Calculated properties

MACE-MPA-0 (machine-learned potential) predicts that Na2Li2Ta3NbO12 (space group R3) has a formation energy from the elements of -2.77 eV/atom.
DFT (LDA) predicts that Al3In2Mg3O12Sc (space group Cm, No. 8) has a calculated band-gap energy of 3.02 eV.
optB86b-vdW gives a (100)-oriented surface of Pb2Se3Sn (space group I4/mmm, No. 139) (4.3 Å film) an ionisation energy of 4.88 eV.
DFT-PBEsol predicts that a (11-20)-oriented surface of BInP2 (space group R3m, No. 160) (7.3 Å film) has an ionisation energy of 5.01 eV.
DFT (LDA) gives Sn substituting for Si (Sn(Si)) (10-fold site) in CoNiSi4 (space group R-3m, No. 166) (1 in 16) (remark: doubtful: it includes the strain energy of another functional's geometry) a substitution energy E_sub of 1.91 eV.
PET-MAD-S 1.6 (machine-learned potential) gives a neutral Sb vacancy (V(Sb)) (6-fold site) in a sheet of Sb2Se3 (30-atom cell, Sb-rich) a defect formation enthalpy ΔHf of 2.08 eV.
PBE+D3(BJ) predicts that a neutral Se-on-W antisite defect (Se(W)) (next to 2 S and 4 Se) in NbS4Se4W3 (space group Pm, No. 6) (24-atom cell) has an average outward displacement of the defect's nearest neighbors of 0.092 angstrom and a largest host-atom relaxation distance of 0.177 angstrom.
DFT-PBEsol predicts that Al substituting for Si (Al(Si)) in FeSi-type RuSi (space group P2_13, No. 198) (1 in 16) has a lattice parameter a of 4.693 angstrom, a mean dopant–neighbour distance over the 13 closest atoms of 2.708 angstrom and a ΔV/V (per-atom volumes) of 0.311 %.
DFT-PBE predicts that a (111)-oriented surface of fluorite-type H2Ti (12.8 Å film) has a DOS within ~0.2 eV of EF of 0.720 states/eV per atom.
DFT-PBEsol gives a (100)-oriented surface of Pb3Se2SnTe2 (space group C2/m, No. 12) (21.6 Å film) an EA of 3.71 eV.
DFT-PBEsol gives a (101)-oriented surface of As2BaCo2 (space group I4/mmm, No. 139) (11.0 Å film) a specific surface energy of 1.08 J/m2.
DFT-r2SCAN predicts that Ag substituting for Pt (Ag(Pt)) in IrPt (space group R-3m, No. 166) (1 in 16) has a lattice parameter a of 2.764 angstrom, a c-axis length of 13.45 angstrom, a mean dopant–neighbour distance over the 12 closest atoms of 2.776 angstrom and a ΔV/V (per-atom volumes) of 0.261 %.